Calculated properties

Crystal & Space group & Case & Method & Remark & Result & measured \\
\hline
ordered Mg0.2Cd0.2Zn0.6O & Cm, monoclinic & - & PBE & - & V/N 13 Å³/atom & - \\
RuNiAl2 & Fm-3m, cubic & Pt_Ni, sublattice concentration 1/8 & MS2 & - & electronic density of states near the Fermi level (within about 0.4 eV) 0.339 states/eV per atom & - \\
Ga4TeSeS2 & P3m1 & - & LDA & - & computed maximum gap around the Fermi energy 0.274 eV; computed energy separation between the highest filled and lowest empty states 0.274 eV & - \\
ordered Mg0.5Hg0.5S(1 1 0) slab & P4/mmm, tetragonal & film thickness 8.1 Å & r2SCAN & - & work function φ 5.0 eV & - \\
Hf2ZrC3(0 0 1) slab & Immm, orthorhombic & film thickness 9.8 Å & PBE & - & electronic density of states near the Fermi level (within about 0.2 eV) 0.329 states/eV per atom & - \\
dhcp aluminum(0001) slab & - & film thickness 11.7 Å & MACE-MPA-0 (machine-learned potential) & - & specific surface energy 0.8 J/m^2 & Al (Fm-3m): mean surface energy = 0.98 J/m² (solid-vapor surface) \\
diamond-cubic germanium & Fd-3m, cubic & - & r2SCAN & - & lattice parameter a 5.673 angstrom; crystal density 5.283 g/cm³; avg. NN distance r_NN 2.457 angstrom; minimum interatomic distance excluding H atoms 2.457 angstrom & a = 5.65 Å (single crystal, 300 K), density = 5.32 g/cm³ (fcc, 293 K) \\
NaCuSe(1 0 0) slab & P4/nmm, tetragonal & film thickness 8.1 Å & r2SCAN & - & avg. NN distance r_NN 2.542 angstrom; slab thickness d between the centres of the outermost atoms 6.140 angstrom; minimum interatomic distance 2.386 angstrom & - \\
corundum-type indium oxide(0001) slab & - & film thickness 14.6 Å & r2SCAN & - & VBM depth below vacuum 6.6 eV & In2O3 (Ia-3): ionisation energy = 8.15 eV \\
tetragonal barium titanate & P4mm, tetragonal & neutral V_Ba, pure-element reservoirs, 40-atom supercell & PW91 & doubtful: it includes the strain energy of another functional's geometry & energy of formation 8.9 eV & - \\
magnesium metasilicate (MgSiO3) & C2/m, monoclinic & (0 0 1) face, film thickness 11.0 Å & PBEsol & - & VBM depth below vacuum 6.1 eV & - \\
iridium monosilicide (IrSi) & P213, cubic & (0 0 1) face, film thickness 9.5 Å & LDA & doubtful: it includes the strain energy of another functional's geometry & specific surface energy 1.9 J/m^2 & - \\